Simulation summary

According to HSE06 on r2SCAN geometries, an O atom (bonded to 2 In and 1 Ga; 3.01 Å from the defect) at an O vacancy (charge 0; the missing O was bonded to 1 In and 2 Ga; nearest metals Ga at 1.5 Å, In at 1.9 Å, Ga at 2.4 Å, Ga at 2.7 Å and Ga at 3.5 Å) in indium gallium oxide (amorphous, 3 In per 1 Ga) (remark: such values missed their lab check; a learned potential made the glass) has a quadrupole coupling C_Q of ¹⁷O of 5.06 MHz.